DFT results

Task: estimate the r2SCAN+rVV10 result for orthorhombic antipolar Hf$_{0.5}$Zr$_{0.5}$O$_{2}$ (space group No. 61, Pbca) containing cerium on 6.25% of its cation sites (+2% biaxial strain relative to the polar phase's (001) plane, lowest-energy orientation for this phase, one Hf$_{15}$Zr$_{15}$Ce$_{2}$O$_{64}$ SQS cell).
Answer: mean atomic charge of Ce from Bader analysis 2.41 e, mean atomic charge of Hf from Bader analysis 2.73 e, mean atomic charge of Zr from Bader analysis 2.69 e and mean atomic charge of O from Bader analysis -1.35 e